Computed values

compound & system & method & remark & Gibbs adsorption energy within the harmonic approximation at 200 °C and 10 Pa [eV] & Gibbs adsorption energy within the harmonic approximation at 300 °C and 10 Pa [eV] & Gibbs adsorption energy within the harmonic approximation at 400 °C and 10 Pa [eV] \\
\hline
Zn(C2H5)(hfac) adsorbed on Ru(0001) & hfac: hexafluoroacetylacetonate & r2SCAN+rVV10//rev-vdW-DF2 & the same calculation in rev-vdW-DF2 missed its lab check on binding energies & -2.17 & -1.85 & -1.53 \\
NH3 adsorbed on Mo(321) & - & rev-vdW-DF2 & this method missed its lab check on binding energies & -0.09 & 0.13 & 0.34 \\